{"formula": "adsorbate-free Si(001)-(2x1)", "case": "band of the Ge-H stretch of GeH bonded to three Si (one mode per cell) at the reacting site after the step SiH4(g) → SiH3* + H* (at neighbouring atoms of two dimers in one row (bare Ge and bare Ge)), 2.4 nm² supercell", "xc": "rev-vdW-DF2", "remark": "the product may have lower forms", "harmonic normal-mode frequency [1/cm]": 1959}
{"formula": "α-cristobalite SiO2(101) with 4.9 single silanols per nm²", "case": "band of the bend of OH bonded to Si (the highest in wavenumber of 3 such; one mode per cell) at the reacting site before the step Hf-O-H* + HfCl4 → Hf-O-HfCl3* + HCl (earlier: HfCl4 binds at O-H and loses Cl as HCl, then H2O replaces the grafted group's Cl with OH, releasing HCl (three times)), 1.6 nm² cell", "xc": "PBEsol", "remark": "such values missed their lab check in r2SCAN+rVV10", "harmonic normal-mode frequency [1/cm]": 1108}